{"formula": "dissociation of adsorbed SiHI₂ into SiHI* and I* on Si-terminated C54 TiSi₂(111)", "xc": "rev-vdW-DF2", "I-Si distance in the transition state (breaking bond) [Å]": 3.30, "magnitude of the transition state's imaginary frequency (rigid slab) [cm-1]": 19, "net Bader charge on the adsorbate in the transition state [e]": -0.52, "zero-point correction to the forward barrier [eV]": -0.01}